Calculated properties

Within r²SCAN+rVV10, the reaction MoCl5 → MoCl4* + Cl* at a full inhibitor layer of acetylacetone (enol) (bound by Hacac + OH* → C5H7O2* + H2O; 2.8 per nm²) on OH-terminated wz-CoO(0001), 5.7 bridge-bonded OH per nm², a model for cobalt's native oxide (A = 1.40 nm² per cell) (remark: not checked against measurements; a higher saddle may lie on the way; from a constrained structure, not a true saddle; its electronic state is in doubt) is found to have a transition-state energy (relative to the separated reactants) of -2.80 eV, an activation barrier (from the adsorbed state) of 0.60 eV and a shift of the transition-state energy by the inhibitor (inhibited less uninhibited surface, each at its best site) of 1.28 eV.
The reaction [C5H4N]* + Ru(EtCp)2 → EtCp* + [C5H4N]Ru(EtCp)* (Ru(EtCp)2 = bis(ethylcyclopentadienyl)ruthenium) at a full inhibitor layer of pyridine (bound by pyridine → C5H4N* + ½ H2; 4.6 per nm²), less one molecule per cell, on pristine Mo(110) (A = 1.54 nm² per cell) was studied in r²SCAN+rVV10 (remark: not checked against measurements; from a constrained structure, not a true saddle), where its transition-state energy (relative to the separated reactants) equals 2.90 eV and its activation barrier (from the adsorbed state) equals 3.76 eV.
The reaction Ru(chd)(CO)3 → Ru(chd)(CO)2* + CO* (Ru(chd)(CO)3 = tricarbonyl(1,3-cyclohexadiene)ruthenium) at a full inhibitor layer of butanal (bound by butanal → C4H7O* + ½ H2; 3.8 per nm²), less one molecule per cell, on pristine Ru(0001) (A = 1.57 nm² per cell) was studied in optB88-vdW//r²SCAN+rVV10 (remark: not checked against measurements; the inhibitors move aside, over an unknown barrier; the top may be a constrained point on the way into the layer), where its transition-state energy (relative to the separated reactants) equals -0.05 eV and its shift of the transition-state energy by the inhibitor (inhibited less uninhibited surface, each at its best site) equals 3.17 eV.
Within rev-vdW-DF2//r²SCAN+rVV10, the reaction O-H* + Hf(MeCp)2Me(OMe) → O-Hf(MeCp)2Me* + MeOH (Hf(MeCp)2Me(OMe) = methoxo(methyl)bis(methylcyclopentadienyl)hafnium) at a full inhibitor layer of butanethiol (bound by BuSH + OH* → C4H9S* + H2O; 3.3 per nm²), less one molecule per cell, on amorphous HfO2 with 6.7 OH per nm² (1.19 nm² cell) (remark: not checked against measurements; one patch of a glass that a learned potential made) is found to have a transition-state energy (relative to the separated reactants) of -0.32 eV, an activation barrier (from the adsorbed state) of 0.51 eV, a shift of the transition-state energy by the inhibitor (inhibited less uninhibited surface, each at its best site) of 0.17 eV, a reaction energy (from the separated reactants to the adsorbed products) of -0.47 eV and a reaction energy (from the separated reactants to the separated products) of 0.14 eV.
Within rev-vdW-DF2//r²SCAN+rVV10, the reaction MoCl5 → MoCl4* + Cl* on pristine W(110) (A = 1.13 nm² per cell) (remark: r2SCAN+rVV10 missed its lab check on barriers; its electronic state is in doubt) is found to have a transition-state energy (relative to the separated reactants) of -6.14 eV.
Within rev-vdW-DF2//r²SCAN+rVV10, the reaction O-[C8H11O2Si]* + Ru(EtCp)2 → O-Ru(EtCp)* + [C8H11O2Si]EtCp (Ru(EtCp)2 = bis(ethylcyclopentadienyl)ruthenium) at a full inhibitor layer of trimethoxy(phenyl)silane (bound by SiPh(OMe)3 + H* → SiC8H11O2* + CH4O; 2.1 per nm²) on amorphous SiO$_{2}$ with 4.1 OH/nm² (A = 1.45 nm² per cell) (remark: not checked against measurements; a higher saddle may lie on the way; from a constrained structure, not a true saddle; one patch of a glass that a learned potential made; the slab has a lower form) is found to have a transition-state energy (relative to the separated reactants) of 3.24 eV and an activation barrier (from the adsorbed state) of 3.86 eV.
Within optB88-vdW//r²SCAN+rVV10, the reaction Ta(NMe2)5 → Ta(NMe2)4* + NMe2* (Ta(NMe2)5 = pentakis(dimethylamido)tantalum) at a full inhibitor layer of acetic acid (bound by AcOH → C2H3O2* + ½ H2; 6.7 per nm²) on pristine Cu(111) (A = 1.48 nm² per cell) (remark: not checked against measurements; a surface atom is drawn up, over an unknown barrier; from a constrained structure, not a true saddle; the inhibitors move aside, over an unknown barrier) is found to have a transition-state energy (relative to the separated reactants) of 1.28 eV, an activation barrier (from the adsorbed state) of 2.06 eV and a shift of the transition-state energy by the inhibitor (inhibited less uninhibited surface, each at its best site) of 1.21 eV.
Within optB88-vdW//r²SCAN+rVV10, the reaction O-H* + PH3 → O-PH2* + H2 on amorphous Al2O3 with 7.2 OH per nm² (1.11 nm² cell) (remark: r2SCAN+rVV10 missed its lab check on barriers; one patch of a glass that a learned potential made; other bonds change too; the slab has a lower form) is found to have a transition-state energy (relative to the separated reactants) of 1.88 eV.
Within rev-vdW-DF2//r²SCAN+rVV10, the reaction Mo(CO)6 → MoC6O6(NH2)* (in which the surface's Si-N bond parts, with what it took from the surface in brackets) at a full inhibitor layer of HCOOH (bound by HCOOH + NH2* → CHO2* + NH3; 4.3 per nm²) on amorphous Si$_{3}$N$_{4}$ surface with 4.3 NH$_{2}$ nm⁻² and 4.3 NH nm⁻² (A = 1.16 nm² per cell) (remark: not checked against measurements; its edge-sharing tetrahedra may be unusually reactive; one patch of a glass that a learned potential made; the slab has a lower form) is found to have a transition-state energy (relative to the separated reactants) of 0.94 eV, an activation barrier (from the adsorbed state) of 1.40 eV, a shift of the transition-state energy by the inhibitor (inhibited less uninhibited surface, each at its best site) of -0.10 eV and a reaction energy (from the separated reactants to the adsorbed products) of -0.50 eV.
Within r²SCAN+rVV10, the reaction Ru(tmm)(CO)3 → Ru(tmm)(CO)2* + CO* (Ru(tmm)(CO)3 = tricarbonyl(trimethylenemethane)ruthenium) at a full inhibitor layer of (dimethylamino)trimethylsilane (bound by SiMe3(NMe2) → SiC5H14N* + ½ H2; 2.0 per nm²) on pristine Co(0001) (A = 1.47 nm² per cell) (remark: not checked against measurements; the inhibitors move aside, over an unknown barrier; the top may be a constrained point on the way into the layer) is found to have a transition-state energy (relative to the separated reactants) of -0.23 eV and a shift of the transition-state energy by the inhibitor (inhibited less uninhibited surface, each at its best site) of 2.45 eV.
The reaction Ru(acac)2(CO)2 → Ru(acac)2(CO)* + CO (Ru(acac)2(CO)2 = bis(acetylacetonato)dicarbonylruthenium) on AlN(0001) with 0.75 ML NH$_{2}$ + 0.25 ML NH$_{3}$ on the surface Al atoms (A = 1.00 nm² per cell) was studied in r²SCAN+rVV10 (remark: this method missed its lab check on barriers; the polar slab has an unscreened field), where its transition-state energy (relative to the separated reactants) equals 1.36 eV.
Within r²SCAN+rVV10, the reaction Si-N + H2 → Si-H + H-N of one molecule with one Si-N bond in a-Si$_{2}$N$_{2}$O (mean of representative bonds, n = 3) (remark: barely checked against measurements; a learned potential made the glass; probably about 0.2 eV too low, to judge by coupled cluster on molecules; at some sites the attacked bond doesn't fully break) is found to have a transition-state energy (relative to the free gas and the empty glass) of 2.82 eV and an activation barrier (from the molecule's lowest state beside the bond) of 2.27 eV.